compound, case, method, remark, thermodynamically stable charge state for all Fermi levels in the gap of amorphous InGaZn4O7 [e]
V_Zn–H complex near the a-Al2O3/a-InGaZn4O7 interface, 2.4 Å into the amorphous InGaZn4O7 from interface 1, TASK, one site in one model; shallow levels aren't counted, -1
V_O + 2 H near the a-HfO2/a-InGaZn4O7 interface, 2.7 Å into the amorphous InGaZn4O7 from interface 1, DFT-HSE06, one site in one model; shallow levels aren't counted; the passivant doesn't stay bonded at the defect, 4